Simulation summary

1. hydroxylated wurtzite ZnO(0001), with 5.6 bridging OH per nm², bis(ethylcyclopentadienyl)ruthenium adsorbed on a full inhibitor layer of butanethiol (bound by BuSH + OH* → C4H9S* + H2O; 5.5 per nm²), less one molecule per cell,, 1.44 nm² cell, gas at 10 Pa: transition-state theory on r2SCAN+rVV10 (remark: not checked against measurements; the polar slab has an unscreened field; with estimated vibrations) log10 of the equilibrium site occupancy (fraction of sites) by the intact molecule at 250 °C, neglecting reactions -9.5
2. bare Ru(0001) surface, HfCl4 adsorbed on a full inhibitor layer of (dimethylamino)dimethyl(octyl)silane (bound by SiMe2(nOct)(NMe2) → SiC12H28N* + ½ H2; 1.9 per nm²), 1.57 nm² supercell, gas pressure 10 Pa: transition-state theory on r2SCAN+rVV10 (remark: not checked against measurements; it binds more strongly between the inhibitors; the inhibitors move aside, over an unknown barrier; with estimated vibrations) log10 of the equilibrium site occupancy (fraction of sites) by the intact molecule at 250 °C, neglecting reactions -7.8
3. wz-CoO(0001) with 5.7 bridging OH nm⁻², as a model of the native oxide on cobalt, bis(ethylcyclopentadienyl)ruthenium adsorbed on a full inhibitor layer of (dimethylamino)trimethylsilane (bound by SiMe3(NMe2) + H* → SiC3H9* + C2H7N; 2.8 per nm²), less one molecule per cell,, 1.40 nm² supercell, gas pressure 10 Pa: transition-state theory on optB88-vdW//r2SCAN+rVV10 (remark: not checked against measurements; this method nearly closes the oxide's gap; with estimated vibrations) log10 of the equilibrium site occupancy (fraction of sites) by the intact molecule at 250 °C, neglecting reactions -3.8
4. adsorbate-free (111) surface of CoSi2 whose outermost trilayer is Si-Co-Si, tetrakis(dimethylamido)hafnium adsorbed on a full inhibitor layer of butanethiol (bound by BuSH → C4H9S* + H*; 3.6 per nm²), 1.10 nm² supercell, gas pressure 10 Pa: transition-state theory on r2SCAN+rVV10 (remark: not checked against measurements; with estimated vibrations) log10 of the equilibrium site occupancy (fraction of sites) by the intact molecule at 250 °C, neglecting reactions -7.9
5. bare Cu(111) surface, dichlorodimethylsilane adsorbed, 0.88 nm² supercell, gas pressure 10 Pa: transition-state theory on r2SCAN+rVV10 log10 of the equilibrium site occupancy (fraction of sites) by the intact molecule at 250 °C, neglecting reactions -7.3
6. bare W(110), tetrakis(dimethylamido)hafnium adsorbed on a full inhibitor layer of tris(dimethylamino)(methyl)silane (bound by SiMe(NMe2)3 → SiC5H15N2* + C2H6N*; 1.3 per nm²), less one molecule per cell,, 1.48 nm² cell, gas at 10 Pa: transition-state theory on r2SCAN+rVV10 (remark: not checked against measurements; with estimated vibrations) log10 of the equilibrium site occupancy (fraction of sites) by the intact molecule at 250 °C, neglecting reactions 0.0
7. amorphous HfO2 film surface with an areal OH density of 6.7/nm², tetrakis(ethylmethylamido)hafnium adsorbed on a full inhibitor layer of ethanol (bound by EtOH + OH* → C2H5O* + H2O; 5.9 per nm²), 1.19 nm² supercell, gas pressure 10 Pa: transition-state theory on optB88-vdW//r2SCAN+rVV10 (remark: not checked against measurements; crowded by its periodic images; one patch of a glass that a learned potential made; with estimated vibrations) log10 of the equilibrium site occupancy (fraction of sites) by the intact molecule at 250 °C, neglecting reactions -5.0
8. bare Mo(110) surface, MoCl5 adsorbed on a full inhibitor layer of (dimethylamino)dimethyl(octyl)silane (bound by SiMe2(nOct)(NMe2) → SiC12H28N* + ½ H2; 2.6 per nm²), less one molecule per cell,, 1.54 nm² supercell, gas pressure 10 Pa: transition-state theory on r2SCAN+rVV10 (remark: not checked against measurements; the inhibitors move aside, over an unknown barrier; with estimated vibrations) log10 of the equilibrium site occupancy (fraction of sites) by the intact molecule at 400 °C, neglecting reactions 0.0